1. ZnCaOS [P6₃mc]: DFT (r2SCAN) magnitude of the Zn quadrupole coupling constant 18.0 MHz, highest pure quadrupole resonance frequency of zinc 5.41 MHz, electric field gradient Vzz at O 5.05 ×10²¹ V/m², oxygen electric field gradient (EFG) asymmetry parameter 0.00, magnitude of the O quadrupole coupling constant 3.13 MHz, highest pure quadrupole resonance frequency of oxygen 0.938 MHz
2. SnGaPt₂Ca [P4/nmm]: DFT (r2SCAN) magnitude of the Ga quadrupole coupling constant 7.99 MHz, highest pure quadrupole resonance frequency of gallium 3.99 MHz, electric field gradient Vzz at Sn -7.17 ×10²¹ V/m², tin electric field gradient (EFG) asymmetry parameter 0.00
3. FeMgCa₂O₆ [C2/m]: r²SCAN+U magnitude of the Mg quadrupole coupling constant 0.782 MHz, highest pure quadrupole resonance frequency of magnesium 0.223 MHz, electric field gradient Vzz at Fe -0.21 ×10²¹ V/m², iron electric field gradient (EFG) asymmetry parameter 0.62
4. NaGdRe₄O₁₆·4H₂O [P-4n2]: DFT (r2SCAN) magnitude of the Gd quadrupole coupling constant 296 MHz, highest pure quadrupole resonance frequency of gadolinium 157 MHz, electric field gradient Vzz at Re 8.51 ×10²¹ V/m², rhenium electric field gradient (EFG) asymmetry parameter 0.15, magnitude of the Re quadrupole coupling constant 399 MHz, highest pure quadrupole resonance frequency of rhenium 119 MHz
5. RuMo₃V₄ [P4/mmm]: DFT (r2SCAN) magnitude of the Ru quadrupole coupling constant 3.99 MHz, highest pure quadrupole resonance frequency of ruthenium 1.20 MHz
6. InIr₂La₂ [Immm]: DFT (r2SCAN) magnitude of the In quadrupole coupling constant 327 MHz, highest pure quadrupole resonance frequency of indium 53.7 MHz
7. ZrHfCa₂P₄ [P2/m]: DFT (r2SCAN) magnitude of the Zr quadrupole coupling constant 7.73 MHz, highest pure quadrupole resonance frequency of zirconium 2.32 MHz
8. Au6Zn2Ge [C2/m]: DFT (r2SCAN) magnitude of the Ge quadrupole coupling constant 48.1 MHz, highest pure quadrupole resonance frequency of germanium 7.81 MHz
9. AlNiNd₃S₇ [P6₃]: DFT (r2SCAN) magnitude of the Al quadrupole coupling constant 0.650 MHz, highest pure quadrupole resonance frequency of aluminum 0.195 MHz
10. Sc2PtAl3 [P63/mmc]: DFT (r2SCAN) magnitude of the Al quadrupole coupling constant 3.34 MHz, highest pure quadrupole resonance frequency of aluminum 0.967 MHz
11. InAsS3 [Pnma]: r²SCAN+rVV10 magnitude of the As quadrupole coupling constant 122 MHz, highest pure quadrupole resonance frequency of arsenic 60.9 MHz
12. Ba₂AsS₃Br [Pnma]: r²SCAN+rVV10 magnitude of the Br quadrupole coupling constant 36.3 MHz, highest pure quadrupole resonance frequency of bromine 18.4 MHz
13. Sr2ScAlO5 [Cmc21]: DFT (r2SCAN) magnitude of the Al quadrupole coupling constant 8.01 MHz, highest pure quadrupole resonance frequency of aluminum 2.31 MHz
14. SrAcAlS4 [P21/m]: r²SCAN+rVV10 magnitude of the Al quadrupole coupling constant 2.66 MHz, highest pure quadrupole resonance frequency of aluminum 0.769 MHz, electric field gradient Vzz at Ac -22.6 ×10²¹ V/m², actinium electric field gradient (EFG) asymmetry parameter 0.68
15. RhTaTi [Cmcm]: DFT (r2SCAN) magnitude of the Ta quadrupole coupling constant 678 MHz, highest pure quadrupole resonance frequency of tantalum 141 MHz, electric field gradient Vzz at Rh 4.03 ×10²¹ V/m², rhodium electric field gradient (EFG) asymmetry parameter 0.65
16. CuRh₃La₂Si₄ [P-4m2]: DFT (r2SCAN) magnitude of the Cu quadrupole coupling constant 9.76 MHz, highest pure quadrupole resonance frequency of copper 4.88 MHz